Simulation summary

At the rev-vdW-DF2 level, Ni(Me-amd)2 adsorbed on Ni/Si-terminated NiSi(111) precovered with 3.9 I per nm² (1.54 nm² cell, Me-amd: N,N'-dimethylacetamidinate) (remark: the surface itself rearranges; the layer rearranges into a higher form than its reference, and a lower one may exist; an adsorbed state may be short-lived; it may split as it lands) shows a d_max(Ni-N) within the adsorbate of 2.30 angstrom.